DFT results

Compound  Symmetry  System  Theory  Remark  Result
BSi2P  I-42d  Sb_P center, sublattice concentration 1/16  r2SCAN+D3(BJ)-ATM  -  theoretical widest gap near the Fermi level 0.442 eV; theoretical gap between filled and empty levels 0.442 eV
Fe3Co2Ni (1 1 0) surface  P4mm  3.5 Å thick layer  PBEsol  -  net moment 2.17 μB/atom
Mo2Si  I4/mcm  Nb_Mo center, sublattice concentration 1/16  HSE06  -  density of states within about 0.4 eV of the Fermi level 0.540 states/eV per atom
Au4Ag5In  C2/m  -  SevenNet-l3i5 (machine-learned potential)  without LO-TO splitting  top optical phonon 146 cm-1
Zr4CoPd  P4/mcc  -  HSE12  -  theoretical band gap 0.00 eV
Ga2AlB2P5  Cm  -  r2SCAN+D4  -  hole mass (harmonic mean over directions) 0.289 m_e
US2O9  P-1  N_O center (site 1 of 9), sublattice concentration 1/18  PBEsol+U+SOC  -  net spin moment of the cell 1.001 μB; largest spin moment on one atom 0.494 μB; largest orbital moment on one atom, in size 0.002 μB
V9Ir  C2/m  -  PBEsol  -  lattice constant a 12.51 Å; lattice constant b 4.207 Å; lattice constant c 5.123 Å; density 8.346 g/cm³; mean distance to the nearest neighbour 2.518 Å; β of the conventional cell 106.2 °
Sc5MoN6 (0 1 0) surface  C2/m  14.0 Å thick layer  r²SCAN  -  theoretical band gap 0.00 eV
chalcopyrite ZnSiSb2  -  -  r2SCAN+D4  -  hole mass (harmonic mean over directions) 0.130 m_e
TiPt4S3Se7  P3m1  I substituting for S (site 1 of 3), 1 in 9  HSE06+D3(BJ)  -  substitution energy 1.12 eV
Zr5Te4  I4/m  Hf_Zr center (7-fold site), sublattice concentration 1/15  BEEF-vdW  -  density of states within about 0.4 eV of the Fermi level 0.682 states/eV per atom